DFT results

| crystal | space group | case | method | remark | calculated energy band gap [eV] | experiment |
|---|---|---|---|---|---|---|
| rhombohedral Cd1 In2 O6 Zn2 | R3m | ε_biax = -3% in the (11-20) plane | HSE06 | - | 2.09 | - |
| rhombohedral Cu1 Hf1 Mn3 Zn1 | R3m | - | PBEsol+SOC | - | 0.00 | - |
| hexagonal Au1 Ga5 | P-62m | - | HSE06 | doubtful: it relaxed to a cell whose proportions differ from the given one's by over 8% | 0.00 | - |
| tetragonal B1 Ni1 Rh2 Sc1 | P4/mmm | ε_biax = -3% in the (110) plane | PBEsol | - | 0.00 | - |
| Pt2S2SeTe | Pm | - | HSE06+D3(BJ) | - | 0.00 | - |
| tetragonal Li1 Na1 O4 Te1 | I-4 | uniaxial strain ε = +2.4% along [110] | B3LYP | - | 4.86 | - |
| tetragonal Al7 N1 P6 | I-4m2 | - | evGW0@r2SCAN | - | 2.45 | - |
| orthorhombic Al3 As1 In1 P2 Sb1 | Amm2 | - | r2SCAN+SOC | - | 0.29 | - |
| tetragonal As1 Ga4 N1 P2 | I-42m | - | WC | - | 0.72 | - |
| rhombohedral Au2 Ba3 Pt1 Sb3 | R32 | keeping the Ba3PtAu2As3 lattice | r²SCAN | - | 0.00 | - |
| rhombohedral O1 Zn1 | R3m | - | BEEF-vdW | - | 0.86 | O1 Zn1 (phase not stated): band gap = 3.35 eV (bulk, listed as optical band gap) |
| orthorhombic C4 Hf1 Mo3 | Cmmm | - | HISS | - | 0.00 | - |
| tetragonal Ag2 Cl4 Zn1 | I-4 | - | WC | - | 2.08 | - |
| orthorhombic Ti3Sn | - | - | HSE06 | - | 0.00 | - |
| monoclinic Ag3 Sb11 | Cm | - | HSEsol | - | 0.87 | - |
| Pt4S3Se5 | P3m1 | +1% biaxial strain in the (0001) plane | HSE06+D3(BJ) | doubtful: it relaxed to a cell whose proportions differ from the given one's by over 8% | 0.00 | - |
| monoclinic At3 Ca5 P3 Sr1 | Cm | at 1.5 GPa | WC | - | 1.55 | - |
| ScInCdSe3 | Cmcm | on the lattice of ScInZnSe3 | r²SCAN | - | 1.36 | - |
| SrO3 | Aea2 | at 5 GPa | optPBE-vdW | - | 2.18 | - |
| rhombohedral As2 Cd1 Pb2 | R-3m | keeping the CdSn2As2 lattice | HSE12s | - | 0.00 | - |
| Au | Fm-3m | -1.5% uniaxial strain along [001] | OFR2 | - | 0.00 | unstrained Au (Fm-3m): band gap = 0 eV (a metal, no gap) |
| monoclinic Au1 Br2 Cl1 Cs4 | P2/m | - | rSCAN | - | 3.75 | - |
| rhombohedral Ru2 Ta2 W3 | R-3m | - | BEEF-vdW | - | 0.00 | - |
| orthorhombic Ga1 Sn1 Sr2 | Amm2 | - | HSE06 | - | 0.00 | - |